DFT results

Formula; Symmetry; Case; Method; Remark; Result
amorphous In-Ga oxide (In:Ga = 2:1); -; "In atom (bonded to 6 O; 3.66 Å from the defect) at interstitial H (charge +1; as a hydroxyl; nearest metals In at 2.4 Å, In at 2.4 Å, In at 2.7 Å, Ga at 2.7 Å and Ga at 2.9 Å)"; DFT (r2SCAN); "such values missed their lab check, which had only other elements; a learned potential made the glass"; "QCC C_Q for In-115 153 MHz; η (EFG) 0.64"
wurtzite AlN; P63mc; B on Al's site next to a vacancy of Al, charge -1, spin 1, about C1 symmetry, nucleus: N with 3 Al at 1.87 Å, 3.49 Å from the atom with the most spin; hybrid DFT (HSE06); -; "principal component of A(¹⁴N) with the smallest absolute value -3.14 MHz; ¹⁴N HFC principal value A_ii (second largest in magnitude) -3.41 MHz; principal ¹⁴N hyperfine coupling constant of largest magnitude 49.4 MHz; core contribution to A_iso(¹⁴N) -17.5 MHz"
NH2-, OH- and NH-terminated amorphous Si2N2O (1.7, 3.4 and 3.4 per nm², respectively); -; C atom (bonded to 3 H and C) of intact adsorbed MeCHO, coverage 0.85 per nm²; r2SCAN ΔSCF on r2SCAN+rVV10 geometries; "its lab check passed, but had no case like this; one small patch, and a learned potential made the glass; the surface is metastable, as it has a lower form; at best metastable, as a reacted form is lower"; C 1s BE (vs. E_vac of the adsorbate-free surface, one-point calibration to experiment) 290.19 eV
polar orthorhombic (Pca21) ZrO2 with Y on 6.25% of the cation sites and W on 3.12% of the cation sites; -; stress-free, one quasi-random Zr29Y2WO64 cell, uniform polarization reversal with oxygen crossing the cation planes, through Pbcm; r2SCAN+rVV10; -; "mean anion displacement relative to the cations 0.704 Å; path-averaged effective charge of an anion -2.02 e"